r2SCAN on r2SCAN+rVV10 geometries predicts that a C atom (bonded to 3 H and C; one of 3 alike) of intact adsorbed GaEt3 on bare NiAl(110) (coverage 1.08 per nm²) (remark: at best metastable, as a reacted form is lower) has a Bader charge of C (ground state) of -0.02 e, a Bader charge of C (with the core hole, counting its charge) of -1.11 e, an adsorbate's gain of Bader electrons with the core hole (which overstates the charge transfer) of 0.46 and a range of the initial-state C 1s shifts over the like atoms (highest less lowest) of 0.23 eV. HSE06 ΔSCF on r2SCAN+rVV10 geometries gives an O atom (in CH3O3S, which has no bond to the surface; bonded to S; accepting an H bond from O; one of 2 alike) of reacted MeSO3H (split into CH3O3S (with no bond to the surface) and H (on O)) on surface-hydroxylated (0001) α-Al$_{2}$O$_{3}$ (areal density of bridging OH = 15.3 nm⁻²) (surface coverage 0.73 nm⁻²) (remark: its lab check passed, but had no case like this; other products may be lower) a core-level O 1s binding energy (from the vacuum level of the adsorbate-free surface, calibrated to one measured line) of 535.85 eV and a core-level O 1s binding-energy shift (relative to the substrate's own line) of 1.70 eV. scalar-relativistic r2SCAN predicts that the F–Ta pair (neutral atoms, isolated) (different orbitals for different spins, lowest state found) has an expectation value of S² (0.2 Å apart) of 0.00, an expectation value of S² (0.25 Å apart) of 0.00, an expectation value of S² (0.3 Å apart) of 0.00, an expectation value of S² (0.35 Å apart) of 0.00, an expectation value of S² (0.4 Å apart) of 0.00 and an expectation value of S² (0.45 Å apart) of 0.00. rev-vdW-DF2 predicts that the NH$_{2}$* → NH* + H* step on an Ru(0001) surface pre-dosed with 9.8 NH per nm² (slab cell with a surface area of 1.02 nm²) (remark: not checked against measurements; the layer rearranges into a higher form than its reference, and a lower one may exist) has a reaction energy (each species adsorbed separately) of 0.04 eV. transition-state theory on rev-vdW-DF2//r2SCAN+rVV10 predicts that the reaction O-InMe2* + H → O-InMe(CH2)* + H2 (hydrogen abstraction by a radical; following O-H* + InMe3 → O-InMe2* + CH4; the grafted In is bonded to one O and one OH of the surface) on α-cristobalite SiO2(101) with 4.9 single silanols per nm² (1.63 nm² cell) (remark: not checked against measurements) has a log10 of the rate of crossing the barrier in s⁻¹ (from the gas at 1 Torr, per free site, 100 °C) of 4.6, a log10 of the rate of crossing the barrier in s⁻¹ (from the gas at 1 Torr, per free site, 200 °C) of 4.8, a log10 of the rate of crossing the barrier in s⁻¹ (from the gas at 1 Torr, per free site, 300 °C) of 5.0 and a log10 of the rate of crossing the barrier in s⁻¹ (from the gas at 1 Torr, per free site, 400 °C) of 5.2. rev-vdW-DF2 gives the H$_{2}$O$_{2}$/Cu(111) adsorption system (remark: this method missed its lab check on binding energies) a harmonic free energy of adsorption at 10 Pa (200 °C) of 0.68 eV, a harmonic free energy of adsorption at 10 Pa (300 °C) of 0.90 eV and a harmonic free energy of adsorption at 10 Pa (400 °C) of 1.10 eV. r2SCAN predicts that Re at the Mo Σ3 (112) symmetric tilt GB with [1$\bar{1}$0] tilt axis (bcc) (one segregated atom for every 0.73 nm² of boundary) (remark: not checked against measurements) has a free-surface segregation energy from a substitutional site in bulk Mo (negative if bound) (solute at its most stable site on either fracture surface) of -0.07 eV. r2SCAN predicts that an O atom (neighbours Ga at 1.81 Å (which has 4 O), Ga at 1.84 Å (4 O), Zn at 2.04 Å (4 O)) in amorphous Ga-Zn-O with Ga:Zn = 2:1 (defect-free quenched configuration #1) (remark: not checked against measurements; a learned potential made the glass) has an initial-state O 1s binding-energy shift (relative to its element's mean in the defect-free film) of 0.11 eV. harmonic transition-state theory on r2SCAN+rVV10//rev-vdW-DF2 predicts that the reaction Ta((CH3)3CN)(N(CH3)2)3(NH2)* → Ta((CH3)3CN)(HN(CH3)2)(N(CH3)2)2(NH)* on N-terminated ε-TaN(10-11) (remark: the same calculation in rev-vdW-DF2 missed its lab check on barriers) has a log10 of the forward rate constant in s⁻¹ (200 °C) of -0.4, a log10 of the forward rate constant in s⁻¹ (300 °C) of 1.8, a log10 of the forward rate constant in s⁻¹ (400 °C) of 3.4 and a log10 of the backward rate constant in s⁻¹ (300 °C) of 2.1. PBE0-D3(BJ)//ωB97X-D3(BJ) gives gaseous NiF(dmap)⁺ (doublet, cation of: (1-dimethylamino-2-propoxo)fluoronickel) an electronic energy of the quartet relative to the doublet of 0.48 eV. r2SCAN+rVV10 gives the polar Pca2₁ phase of Hf$_{0.5}$Zr$_{0.5}$O$_{2}$ with 12.5 cat.% Cr and compensating vacancies on 3.12% of O sites (fully relaxed (zero stress), one Hf$_{14}$Zr$_{14}$Cr$_{4}$O$_{62}$ SQS realization, single ferroelectric domain, Voigt axes 1 ∥ long lattice vector and 3 ∥ P counted from fluorite) (remark: not checked against measurements) an elastic constant C44 of 85 GPa, an elastic constant C55 of 70 GPa and an elastic constant C66 of 115 GPa. DD-RSH-CAM predicts that Cd on In's site in InAl7N8 (Cm) (an ordered alloy) (remark: a lower state may be missing; a further charge may be stable; this method missed its lab check) has a highest stable charge of 2 e and a lowest stable charge of -1 e. RPBE//r2SCAN+rVV10 gives initially bare wurtzite ZnO(10$\bar{1}$0) after substituting 2 Cl for each of 6.0 O per nm² (1.34 nm² slab cell) a shift of the vacuum level from the unmodified surface (against the potential deep in the slab) of 1.33 eV. DD-r2SCAN gives substitutional gold in diamond-cubic Ge (total magnetic moment 0 μB for q = +1 and 1 μB for q = 0) (remark: the spin is unsure; depends on the cell's size) a mass-weighted displacement ΔQ between the charge states (+1/0) of 2.23 amu^½ Å and a largest displacement of an atom between the charge states (+1/0) of 0.08 Å. r2SCAN + Boltzmann transport with a constant mean free path gives intermetallic Ru$_{3}$Sn$_{7}$ (Im$\bar{3}$m) (relaxed using the r2SCAN functional) (remark: this method missed its lab check) an apparent carrier density from the size of the mean Hall coefficient at 295 K of 0.574 ×10²² cm⁻³ and a Hall mobility at 295 K per nm of mean free path of 4.26 cm²/(V s). r2SCAN+rVV10 predicts that the etch step *Ga + *OH + HF(g) + H2O(g) → *Ga-F + H2O(g) + H2O(g) (HF turning OH into H2O, with H2O as the proton's relay) on GaN(10$\bar{1}$0) passivated with a single OH on every outermost Ga and a single H on every outermost N (A$_{cell}$ = 0.99 nm²) has a zero-point correction to the activation barrier (from the adsorbed state) of -0.10 eV, a zero-point correction to the transition-state energy (relative to the separated reactants) of 0.09 eV, a zero-point correction to the co-adsorption energy of both molecules before reaction of 0.19 eV and a zero-point correction to the reaction energy (from the separated reactants to the separated products) of 0.00 eV.